First-principles data

Within HSE06 on r2SCAN geometries, an O atom (bonded to 2 In and 1 Ga; 2.77 Å from the defect) at an O vacancy holding one H (charge +1; as H on metal; the missing O was bonded to 1 Ga and 2 Zn; nearest metals Ga at 1.5 Å, Zn at 2.0 Å, Zn at 2.6 Å, Ga at 2.9 Å and Ga at 2.9 Å) in amorphous phase of InGaZnO<sub>4</sub> (3 K/ps quench) (remark: such values missed their lab check; a learned potential made the glass; includes a lasting rearrangement of the glass) is found to have a ¹⁷O C_Q of 4.81 MHz.